DFT results

When the reaction H* + H* → H2(g) (recombinative desorption) at two bonded surface atoms (Ga-H and As-H) on (110)-oriented GaAs with an otherwise clean surface and +1.5% in-plane biaxial strain (1.39 nm² supercell) is calculated with r2SCAN+rVV10, the TS distance between the two H atoms that become bonded is 1.15 Å, the R(Ga-H) in the transition-state geometry, bond broken is 1.67 Å, the R(As-H) in the transition-state geometry, bond broken is 1.82 Å and the minimum possible magnitude of the imaginary frequency at the saddle point is 1089 cm⁻¹.